AM05 run on CsBr2F (#123), +3% biaxial strain in the (001) plane finished: mean atomic volume = 36 Å^3/atom
DFT (PBEsol) run on rock-salt YAs finished: room-temperature resistivity = 20 μΩ-cm
PET-OMat-S (machine-learned potential) run on TaRuRhAl (P4mm) (remark: without LO-TO splitting) finished: highest-frequency Γ mode without LO–TO splitting = 331 cm-1
DFT (PBEsol) run on Ba2LaTaO6 (#148) (remark: doubtful: the cell is unstable against strain in DFT) finished: C11 = 167.6 GPa, C12 = 156.4 GPa, C13 = 92.60 GPa, C33 = 176.6 GPa, C44 = -16.84 GPa